Calculations on the aqueous cleavage of the Ga-O bond of [Ga(OH)3-OSi(OH)3]⁻ (a cluster model of a silicate of Ga) by HCl (3 further explicit waters, etchant at 1 mol/L, its parts already together, an alternative to the lowest path found, a path on which the metal first binds the new group) with PBE0-D3(BJ)/SMD//B3LYP-D4 (remark: this method missed its lab check; the vibrations don't confirm a saddle; the metal has fewer neighbors than in many solids, so may react far more easily than its film; the metal may hold too few waters; ωB97M-V's barriers on metals are below measured ones; forms with a further bridge, which can be much lower, were left out) yield a ΔG‡ at 25 °C (maximum rise in G from the reactants or any prior minimum) of 55.9 kJ mol⁻¹. With r²SCAN on PBEsol geometries, we obtain for randomly distributed substitutional Al on Ti sites in cubic TiN (titanium(III) nitride) (Fm-3m, no. 225) (5.8 defects per 100 lattice sites, i.e. 12% of the Ti sublattice) a N(EF) of 0.36 states/(eV atom). Calculations on nitrogen incorporated on the oxygen sublattice (N_O) in zircon (ZrSiO4) (charge 0, spin 1/2, about Cs symmetry, nucleus: Zr with 7 O at 2.12 to 2.30 Å and 1 N at 2.19 Å, 2.19 Å from the atom with the most spin) with DD-PBE0 on HSE06 geometries (remark: the isotropic part is numerically unsure by about 3 MHz; the isotropic part lacks core polarization) yield an isotropic ⁹¹Zr HFCC of 14.0 MHz. Calculations on the gas-phase dissociation Al(O)Me → AlO + CH3 with r²SCAN-D4//ωB97X-D3(BJ) (remark: not checked against measurements) yield a BDE at 0 K of 2.86 eV. Calculations on substitutional carbon next to a carbon interstitial (C_Si–C_i) in Si (elemental silicon) (charge 0, spin 1, about D2d symmetry, nucleus: Si with 1 C at 1.90 Å and 3 Si at 2.35 to 2.43 Å, 1.9 Å from the atom with the most spin, mean of 4 alike) with DD-PBE0 on HSE06 geometries yield a site spin magnetisation (Voronoi-cell integration) of 0.055 electrons. Calculations on a free-standing (0001) film of 2 cation layers cut from hexagonal (P-3m1) La2O3 (orientation given in the axes of a 3.9 × 3.9 × 6.1 Å cell, both faces clean) with one-shot HSE06 on r²SCAN+rVV10 orbitals and geometries (remark: not checked against measurements) yield a surface formation energy (mean of both faces) of 0.7 J/m^2 and an energy relative to the bulk hexagonal (P-3m1) phase of 603.4 meV per cation. With HSE06 hybrid DFT, we obtain for N on O's site next to interstitial Cu in alpha-Al2O3 (R-3c) (in its lowest form at each charge) (remark: not checked against measurements) a ΔEf (q = 0) at a hydrostatic volume change ΔV/V0 = -1.5% of 306 meV, a ΔEf (q = 0) at a hydrostatic volume change ΔV/V0 = +1.5% of -297 meV, a formation energy at -2% (001) biaxial strain relative to the unstrained crystal, q = 0 of 443 meV, a formation energy at +2% (001) biaxial strain relative to the unstrained crystal, q = 0 of -415 meV, a strain-induced shift in formation energy for the lowest-energy defect orientation, uniaxial stress along [100], -1% strain, q = 0 of 69 meV and a strain-induced shift in formation energy for the lowest-energy defect orientation, uniaxial stress along [100], +1% strain, q = 0 of -89 meV. With r²SCAN+rVV10, we obtain for a neutral Si atom on Ge's site in clean Ge(111)-2×2 with adatoms (1.66 nm² cell) a mean length of the Si atom's bonds to the host (in an adatom's place) of 2.52 Å, a mean length of the Si atom's bonds to the host (in the top atomic layer (a site that bears an adatom)) of 2.48 Å, a mean length of the Si atom's bonds to the host (in the top atomic layer (a threefold site)) of 2.42 Å, an average Si–host bond length for Si in the second atomic layer of 2.44 Å, an average Si–host bond length for Si in the third atomic layer of 2.38 Å and an average bond length between a Si atom in the sixth atomic layer and its host neighbors of 2.40 Å. Calculations on an O atom (bonded to 1 Ga and 2 Zn; 3.32 Å from the defect) at an O vacancy (charge 0; the missing O was bonded to 3 Ga; nearest metals Ga at 1.4 Å, Ga at 1.6 Å, Ga at 2.3 Å, Ga at 3.4 Å and Zn at 3.4 Å) in amorphous GaZnO_x (Ga/Zn = 2/1) with r2SCAN meta-GGA (remark: not checked against measurements; a learned potential made the glass; with the core hole its sign may differ) yield an O 1s binding energy shift in the initial-state approximation, relative to the O mean in the pristine film of -0.62 eV and an initial-state oxygen 1s core-electron binding energy minus that of the same atom without the defect of -0.01 eV. With scalar-relativistic ωB97M-V, we obtain for a neutral Zr atom interacting with a neutral Cs atom in vacuum (collision: head-on, energy: CM frame, electronic state: lowest found) (remark: not checked against measurements) a closest-approach distance at 1 eV of 2.410 Å, a closest-approach distance at 3 eV of 2.189 Å, a closest-approach distance at 10 eV of 1.900 Å, a closest-approach distance at 30 eV of 1.609 Å, a closest-approach distance at 100 eV of 1.278 Å and a closest-approach distance at 300 eV of 0.981 Å. With binary-encounter-Bethe (BEB) theory on Hartree-Fock orbitals with an ωB97M-V threshold, we obtain for gaseous SeO2F (name: fluorodioxoselenium) (remark: not checked against measurements; its ionization threshold is unsure) a k_ion (Maxwellian electrons, kBT = 2 eV) of 2.9e-17 m³/s, a k_ion (Maxwellian electrons, kBT = 3 eV) of 3.8e-16 m³/s, a k_ion (Maxwellian electrons, kBT = 5 eV) of 3.7e-15 m³/s and a k_ion (Maxwellian electrons, kBT = 10 eV) of 2.7e-14 m³/s. Calculations on the reaction Ru(EtCp)(dmpd)* → Ru(cyclo[C(CHCH3)CHCHCHCH])(dmpd)* + H* on Ru(0001) precovered with 1.3 (EtCp) per nm² (1.59 nm² cell, dmpd: 2,4-dimethylpentadienyl) with RPBE//rev-vdW-DF2 yield a ΔΔE_TS (covered − clean, each vs. gas phase) of 0.60 eV. Calculations on interstitial N in monoclinic HfO2 (P21/c) (with the pure elements as reservoirs) with r²SCAN with HSE06 band edges (remark: a lower state may be missing; not checked against measurements) yield a formation energy with the Fermi level at midgap of 4.43 eV and an energetically most favorable charge state, Fermi level halfway between VBM and CBM of -1 e. With transition-state theory on r²SCAN+rVV10, we obtain for the reaction O-H* + WF6 → O-WF5* + HF on disordered RuO2 layer on Ru(0001), with 3.8 OH per nm² (a model of ruthenium's native oxide) (1.57 nm² cell, gas at 10 Pa) (remark: this method missed its lab check on sticking probabilities; a lower path may exist; includes a rearrangement of the surface; one patch of a glass that a learned potential made; other bonds change too; with estimated vibrations) a base-10 logarithm of the per-site net rate in s⁻¹ at 150 °C, assuming no competing reactions of 0.4, a base-10 logarithm of the per-site net rate in s⁻¹ at 250 °C, assuming no competing reactions of 1.3, a base-10 logarithm of the per-site net rate in s⁻¹ at 350 °C, assuming no competing reactions of 1.1 and a base-10 logarithm of the per-site net rate in s⁻¹ at 450 °C, assuming no competing reactions of 1.0. With GGA-PBEsol, we obtain for a zinc interstitial (Zn_i) in β-trisilicon tetranitride (net charge +2 e) (remark: rough, as an atom is too loosely held to be harmonic) an on-site force constant of Zn along the softest direction of 1.3 eV/Å², a middle eigenvalue of the on-site force-constant matrix of Zn of 7.0 eV/Å² and a maximum principal value of the onsite force-constant tensor Φii of the zinc atom of 7.0 eV/Å². Calculations on the second transition state in the aqueous cleavage of the Si-N bond of Si(NH2)(OH)2-NH2 (a cluster model of silicon nitride) by OH⁻ (3 further explicit waters, etchant at 1 mol/L, associative path; at this point: H transfer) with ωB97M-V/SMD//B3LYP-D4 yield a Wiberg bond order (WBO) of the silicon–nitrogen bond to the leaving group of 0.72, an IAO net charge q(Si) of the central atom of 1.79 e and an intrinsic atomic orbital (IAO) charge of the departing nitrogen of -1.02 e.